At the PBEsol on r²SCAN+rVV10 geometries level, a periodic (110) heterostructure of alternating BaTiO$_3$ and BaSnO$_3$ perovskite layers (2 and 2 cation planes in turn, stress-free, space group Pma2, pseudocubic axes a ≤ b) (remark: not checked against measurements) shows a site-averaged aa component of the Sn Born effective charge tensor of 4.87 e, a mean Born effective charge Z*$_{bb}$ of Sn of 4.87 e, a mean Z*$_{cc}$(Sn) of 4.48 e, a site-averaged aa component of the O Born effective charge tensor of -2.76 e, a mean Born effective charge Z*$_{bb}$ of O of -2.76 e and a mean Z*$_{cc}$(O) of -2.57 e.